Calculated properties

amorphous In-Ga-Zn oxide (In:Ga:Zn = 1:3:2), H atom (nearest O at 0.990 and 2.41 Å; its O has Ga at 1.96 Å (which has 5 O), In at 2.18 Å (6 O), Zn at 2.29 Å (5 O)) at an O vacancy holding two H (charge +1; as one H on metal and a hydroxyl; the missing O was bonded to 2 Ga and 2 Zn; nearest metals Zn at 1.7 Å, Ga at 1.9 Å, Ga at 2.3 Å, Zn at 2.5 Å and Ga at 3.4 Å) / HSE06 on r2SCAN geometries (remark: a learned potential made the glass; it may ionize in a larger cell; this form is never the stable one in HSE06) / s contribution to the local spin moment in the PAW sphere -0.004 electrons
low-density a-InGaZnO4 (ρ = 5.53 g/cm³), In atom (neighbours O at 2.00, 2.08, 2.14, 2.15 and 2.65 Å; nearest metal In at 3.11 Å; 4.82 Å from the defect) at an O vacancy (charge +1; the missing O was bonded to 2 Ga and 3 Zn; nearest metals Ga at 1.6 Å, Zn at 2.3 Å, Zn at 2.4 Å, Ga at 2.4 Å and Zn at 2.4 Å) / LAK on r2SCAN geometries (remark: a learned potential made the glass; this form is never the stable one in HSE06) / s contribution to the local spin moment in the PAW sphere 0.002 electrons / p-projected spin density integrated over the atomic PAW sphere 0.001 electrons / local d spin magnetization in the PAW sphere 0.000 electrons
amorphous Ga-Zn-O with Ga:Zn = 1:1, O atom (neighbours Ga at 1.85 Å (which has 4 O), Ga at 1.85 Å (3 O), Zn at 1.96 Å (4 O); 3.36 Å from the defect) at an O vacancy (charge +1; the missing O was bonded to 3 Ga; nearest metals Ga at 1.8 Å, Ga at 2.0 Å, Ga at 2.1 Å, Zn at 3.3 Å and Zn at 3.6 Å) / LAK on r2SCAN geometries (remark: a learned potential made the glass; this form is never the stable one in HSE06) / s contribution to the local spin moment in the PAW sphere 0.008 electrons / p-projected spin density integrated over the atomic PAW sphere 0.067 electrons
amorphous Ga-Zn-O with Ga:Zn = 5:1, Ga atom (neighbours O at 1.81, 1.86, 1.88 and 1.93 Å; nearest metal Zn at 2.93 Å; 4.47 Å from the defect) at an O vacancy (charge +1; the missing O was bonded to 3 Ga; nearest metals Ga at 1.9 Å, Ga at 2.1 Å, Ga at 2.2 Å, Zn at 2.9 Å and Ga at 3.0 Å) / LAK on r2SCAN geometries (remark: a learned potential made the glass; it may ionize in a larger cell; this form is never the stable one in HSE06) / s contribution to the local spin moment in the PAW sphere 0.008 electrons / p-projected spin density integrated over the atomic PAW sphere 0.005 electrons / local d spin magnetization in the PAW sphere 0.001 electrons